orthorhombic Hf<sub>3</sub>MoZn<sub>2</sub> in Cmmm
functional: DFT-r2SCAN
remark: 51% if the elements aren't told apart
share of the equilibrium shape on its main form of face: 29 %